Simulation summary

BaCuAsF in P4/nmm by DFT-r2SCAN => E_f -1.9 eV atom⁻¹
Sc₅Mg₂Co₂Pd in No. 127 by DFT-r2SCAN => E_f -0.3 eV atom⁻¹
Zr₅RuSb₃ in No. 193 by DFT-r2SCAN => E_f -0.7 eV atom⁻¹
CaZn₄ in No. 139 by DFT-r2SCAN => E_f -0.2 eV atom⁻¹
CeCd2MnO6 in P21/c by r2SCAN+U => E_f -2.1 eV atom⁻¹
Mg(H₂PO₂)₂·6H₂O in No. 137 by r2SCAN+rVV10 => E_f -1.2 eV atom⁻¹
CsLaFeS3 in P21/m by r2SCAN+rVV10 => E_f -1.6 eV atom⁻¹
Ti2V2Ir in I4/mmm by DFT-r2SCAN => E_f -0.5 eV atom⁻¹